Computed values

Formula & Symmetry & Case & Method & Remark & Result \\
\hline
GeTe2 & P21/c & - & r²SCAN+D3(BJ) & - & minimum first-shell distance around Ge 2.595 angstrom; distance from Ge to its farthest first-shell neighbor 2.616 angstrom \\
A15 niobium-germanium & - & +1.5% axial strain along [110] at fixed cross-section & DFT-r2SCAN & doubtful: the cells may differ in a second way, such as a distortion that only some of them made, so their differences needn't come from the stated change & minimum first-shell distance around Ge 2.881 angstrom \\